First-principles data

At the r2SCAN level, Ca6Cu2N in P21/c shows a volume of 27.0 Å³/atom.

At the r2SCAN level, Ta2Ga3Al in C2/m shows a plasma frequency of 3.35 eV, a rms Fermi velocity of 5.05 ×10⁵ m/s, a resistivity times mean free path of 23.8 ×10⁻¹⁶ Ω m², a lowest plasma frequency of 1.97 eV, a highest plasma frequency of 4.22 eV and a resistivity times mean free path along best axis of 15.6 ×10⁻¹⁶ Ω m².

At the r²SCAN+rVV10 level, Ni2Te3 in R-3m shows an electrons per atom (filled shells, Ni 3d) of 8.8, a band centre from the Fermi level (filled shells, Ni 3d) of -2.40 eV, an electrons per atom (filled shells, Te 5s) of 1.9, a band centre from the Fermi level (filled shells, Te 5s) of -11.91 eV, an electrons per atom (filled shells, Te 5p) of 4.2 and a band centre from the Fermi level (filled shells, Te 5p) of -3.77 eV.

According to r2SCAN, AgCuHgGeS4 in I-4 has a gap slope with pressure of 39.1 meV/GPa, a theoretical gap slope with log volume of -2.68 eV, a theoretical least direct gap slope with log volume of -2.68 eV and a hydrostatic bulk modulus of 68.6 GPa.

According to r2SCAN, Ca2Ni3Ge5 in Ibam has an interband ε2 (0.5 eV) of 76, an interband ε2 (0.75 eV) of 49, an interband ε2 (1 eV) of 38, an interband ε2 (1.25 eV) of 25, an interband ε2 (1.5 eV) of 20 and an interband ε2 (2 eV) of 14.

According to r²SCAN+rVV10, La2YBi3 in Immm has a resistivity times mean free path along worst axis of 135 ×10⁻¹⁶ Ω m².

At the r²SCAN+U level, triclinic FeVO4 in P-1 (remark: Some of its fitted couplings may be false, so none of these values can be relied on) shows a Curie Weiss temperature of -53 K.

At the r²SCAN+rVV10 shifted to the HSE06 gap level, ordered Bi2Se0.5S2.5 in C2/m shows a refractive index at long wavelengths of 3.90, an electronic permittivity of 15.2, a refractive index at 589 nm of 4.41, a birefringence at long wavelengths of 0.500, a birefringence at 589 nm of 0.381 and an onset of direct absorption at 1 per μm of 1.21 eV.

At the HSE06 level, Sr2PuBr6 in C2/m shows a theoretical band gap of 1.42 eV.

At the r2SCAN level, ThCo2Sn2 in P4/nmm shows a formation energy of -0.26 eV/atom.

According to r2SCAN, Zr6Co5Cu in Immm has a magnetic moment of 0.36 μB/atom.

At the r2SCAN level, Hf3InCN in P-3m1 shows a states at the Fermi level per eV per atom of its element (Hf 5d) of 0.47, a states at the Fermi level per eV per atom of its element (In 5s) of 0.020, a states at the Fermi level per eV per atom of its element (In 5p) of 0.13, a states at the Fermi level per eV per atom of its element (C 2p) of 0.033 and a states at the Fermi level per eV per atom of its element (N 2p) of 0.12.